First-principles data

Zr₃W₂Si₃C (space group P6₃/mcm, No. 193)
functional: DFT (r2SCAN)
bulk modulus B_0: 205 GPa

TiWTc2 (space group Fm-3m)
functional: DFT (r2SCAN)
bulk modulus B_0: 276 GPa

AgGaP₂S₆ (space group C2, No. 5)
functional: r2SCAN+rVV10
bulk modulus B_0: 35 GPa

LaErPt₄ (space group F4̄3m, No. 216)
functional: DFT-PBEsol
bulk modulus B_0: 176 GPa

CuPb2Bi2 (space group P4bm)
functional: DFT (r2SCAN)
bulk modulus B_0: 50 GPa

In₂Se₅ (space group P2₁2₁2₁, No. 19)
functional: r2SCAN+D4
bulk modulus B_0: 17 GPa

Mo₂Zn₂C (space group P3̄m1, No. 164)
functional: r2SCAN+rVV10
bulk modulus B_0: 157 GPa

Ti5Te8 (space group R3)
functional: DFT-PBEsol
bulk modulus B_0: 51 GPa

Sb2TeSe2 (space group Pnma)
functional: r2SCAN+rVV10
bulk modulus B_0: 28 GPa

K₃TaS₄ (space group Pnma, No. 62)
functional: r2SCAN+rVV10
bulk modulus B_0: 22 GPa

weberite-type La₃TaO₇ (space group Cmcm, No. 63)
functional: r2SCAN+rVV10
bulk modulus B_0: 154 GPa

monoclinic Ni₄B₃
functional: DFT (r2SCAN)
bulk modulus B_0: 235 GPa

Lu₄Te₅ (space group P1̄, No. 2)
functional: DFT (r2SCAN)
bulk modulus B_0: 51 GPa

La₃Ta₂N₆ (space group I4/mmm, No. 139)
functional: DFT (r2SCAN)
bulk modulus B_0: 172 GPa

NiPt4 (space group C2/m)
functional: DFT (r2SCAN)
bulk modulus B_0: 248 GPa

Cd₃₀SnSe₂₄S₈ (space group P4̄3m, No. 215)
functional: r2SCAN+rVV10
bulk modulus B_0: 47 GPa

ordered In₀.₅Al₀.₅Te (space group P6₃mc, No. 186)
functional: r2SCAN+rVV10
bulk modulus B_0: 24 GPa

Mo₆CuZn₃N₂ (space group R32, No. 155)
functional: DFT (r2SCAN)
bulk modulus B_0: 247 GPa

Ni₃ZnGa₂ (space group P3̄m1, No. 164)
functional: DFT (r2SCAN)
bulk modulus B_0: 174 GPa

CsNbO3 (space group Fd-3m)
functional: r2SCAN+rVV10
bulk modulus B_0: 144 GPa

K₂TiCl₄ (space group Pbam, No. 55)
functional: r2SCAN+U
bulk modulus B_0: 23 GPa

TaAlC₂ (space group P6₃/mmc, No. 194)
functional: DFT (r2SCAN)
bulk modulus B_0: 255 GPa

Ca₂CdO₃ (space group C2/m, No. 12)
functional: r2SCAN+rVV10
bulk modulus B_0: 130 GPa

AcPt₃ (space group Pm3̄m, No. 221)
functional: DFT (r2SCAN)
bulk modulus B_0: 140 GPa